HSE06 on r2SCAN geometries predicts that an O atom (bonded to 3 In and 1 Zn; 3.64 Å from the defect) at interstitial H (charge -1; as a hydroxyl; nearest metals Ga at 2.7 Å, In at 2.8 Å, In at 2.8 Å, Zn at 2.9 Å and In at 2.9 Å) in amorphous InGaZnO4 (a-InGaZnO4) (remark: such values missed their lab check; a learned potential made the glass; it may ionize in a larger cell; metals trap two of the electrons, and in HSE06 such forms are almost never as stable as charge +1) has an oxygen-17 quadrupolar coupling C_Q of 2.21 MHz. LAK on r2SCAN geometries gives an O atom (bonded to 3 Ga; 3.71 Å from the defect) at interstitial H (charge -1; as a hydroxyl; nearest metals Ga at 2.4 Å, Zn at 2.5 Å, Zn at 2.5 Å, In at 2.6 Å and Ga at 2.8 Å) in a-InGaZnO (In:Ga:Zn = 1:2:1) (remark: such values missed their lab check; a learned potential made the glass; metals trap two of the electrons, and in HSE06 such forms are almost never as stable as charge +1) an oxygen-17 quadrupolar coupling C_Q of 4.85 MHz. r²SCAN gives an O atom (bonded to 2 Ga and 1 Zn; 3.55 Å from the defect) at an O vacancy (charge +2; the missing O was bonded to 1 Ga and 2 Zn; nearest metals Zn at 2.3 Å, Zn at 2.6 Å, Zn at 2.7 Å, Zn at 2.7 Å and Ga at 3.1 Å) in a-GaZnO (Ga:Zn = 1:5) (remark: such values missed their lab check; a learned potential made the glass; includes a lasting rearrangement of the glass) an oxygen-17 quadrupolar coupling C_Q of 5.32 MHz and a η_Q of 0.42. HSE06 on r2SCAN geometries predicts that an O atom (bonded to 3 Ga; 3.92 Å from the defect) at interstitial H (charge -1; as a hydroxyl; nearest metals Ga at 2.6 Å, Zn at 2.7 Å, Ga at 3.1 Å, Ga at 3.2 Å and Ga at 3.3 Å) in a-GaZnO (Ga:Zn = 5:1) (remark: such values missed their lab check; a learned potential made the glass; metals trap two of the electrons, and in HSE06 such forms are almost never as stable as charge +1; includes a lasting rearrangement of the glass) has an oxygen-17 quadrupolar coupling C_Q of 3.93 MHz. LAK on r2SCAN geometries gives an O atom (neighbours Ga at 1.79 Å (which has 4 O), Ga at 1.82 Å (4 O); 3.7 Å from the defect) at an O vacancy (charge +2; the missing O was bonded to 4 Ga; nearest metals Ga at 2.2 Å, Ga at 2.2 Å, Ga at 2.5 Å, Ga at 2.7 Å and Ga at 3.5 Å) in amorphous In-Ga oxide (In:Ga = 1:5) (remark: such values missed their lab check; a learned potential made the glass) an oxygen-17 quadrupolar coupling C_Q of 4.41 MHz and a η_Q of 0.83. HSE06 on r2SCAN geometries predicts that an O atom (bonded to 2 In and 2 Zn at 1.95 to 2.60 Å) in a-InZnO (In:Zn = 1:2) (defect-free, melt-quenched sample 1) (remark: such values missed their lab check; a learned potential made the glass) has an oxygen-17 quadrupolar coupling C_Q of -1.83 MHz. r2SCAN with semicore states gives an O atom (bonded to 3 In and 1 Ga at 1.88 to 2.35 Å) (the higher in coupling of 2 such) in a-InGaO (In:Ga = 2:1) (defect-free, melt-quenched sample 2) (remark: such values missed their lab check; a learned potential made the glass) an oxygen-17 quadrupolar coupling C_Q of 3.38 MHz. HSE06 on r2SCAN geometries gives an O atom (bonded to 4 Zn; to 3 Zn without the defect; 3.29 Å from the defect) at an O vacancy holding one H (charge -1; as H on metal; the missing O was bonded to 4 Zn; nearest metals Zn at 1.6 Å, Zn at 1.8 Å, Zn at 1.9 Å, Zn at 2.1 Å and Zn at 2.9 Å) in a-GaZnO (Ga:Zn = 1:2) (remark: such values missed their lab check; a learned potential made the glass; it may ionize in a larger cell; metals trap two of the electrons, and in HSE06 such forms are almost never as stable as charge +1) an oxygen-17 quadrupolar coupling C_Q of -2.70 MHz. LAK on r2SCAN geometries predicts that an O atom (bonded to 2 In and 2 Zn; 3.80 Å from the defect) at an O vacancy (charge +2; the missing O was bonded to 1 In and 3 Zn; nearest metals Zn at 2.2 Å, In at 2.4 Å, Zn at 2.8 Å, Ga at 3.0 Å and Zn at 3.0 Å) in a-InGaZnO (In:Ga:Zn = 1:3:6) (remark: such values missed their lab check; a learned potential made the glass) has an oxygen-17 quadrupolar coupling C_Q of 2.36 MHz. r²SCAN predicts that an O atom (bonded to 2 In and 1 Ga; 2.32 Å from the defect) at an O vacancy (charge +2; the missing O was bonded to 1 In, 2 Ga and 1 Zn; nearest metals Zn at 2.0 Å, In at 2.1 Å, Ga at 2.2 Å, Ga at 2.3 Å and In at 3.7 Å) in a-InGaZnO (In:Ga:Zn = 3:1:2) (remark: such values missed their lab check; a learned potential made the glass; includes a lasting rearrangement of the glass) has an oxygen-17 quadrupolar coupling C_Q of -4.22 MHz and a η_Q of 0.61. HSE06 on r2SCAN geometries predicts that an O atom (bonded to 3 In; 3.20 Å from the defect) at interstitial H (charge +1; as a hydroxyl; nearest metals Zn at 2.4 Å, In at 2.5 Å, Ga at 2.5 Å, Ga at 2.5 Å and Zn at 2.6 Å) in a-InGaZnO (In:Ga:Zn = 2:1:2) (remark: such values missed their lab check; a learned potential made the glass) has an oxygen-17 quadrupolar coupling C_Q of -4.12 MHz. r2SCAN with semicore states gives an O atom (bonded to 3 In and 1 Zn at 2.11 to 2.26 Å) in a-InGaZnO (In:Ga:Zn = 10:1:1) (defect-free, melt-quenched sample 3) (remark: such values missed their lab check; a learned potential made the glass; the sign means little, as η is near 1) an oxygen-17 quadrupolar coupling C_Q of 2.71 MHz.